Computed values

MgRh2Pt (space group P4/mmm)
functional: r²SCAN+SOC
density of states within about 0.4 eV of the Fermi level: 0.785 states/eV per atom

Ga7P3Sb4 (space group Cm), neutral missing P atom (site 3 of 3), 42-atom cell, from the pure elements
functional: r²SCAN+D3(BJ)-ATM
remark: doubtful: it includes the strain energy of another functional's geometry
formation energy: 2.45 eV